Formula & System & Method & Mean net Bader charge of Ca [e] & Mean net Bader charge of Hf [e] & Mean net Bader charge of O [e] \\
\hline
polar orthorhombic (Pca21) HfO$_{2}$ with Ca on 3.12% of the cation sites and compensating vacancies on 1.56% of the O sites & coherent with the (111) plane of the polar phase at -1% biaxial strain, in its own most stable orientation, one SQS supercell (Hf$_{31}$CaO$_{63}$) & r²SCAN+rVV10 & 1.57 & 2.73 & -1.37 \\